Task: estimate the HSE03 result for WMoRu2 (P4/mmm).
Answer: density of states within about 0.2 eV of the Fermi level 0.832 states/eV per atom and mean Fermi velocity 6.758 10⁵ m/s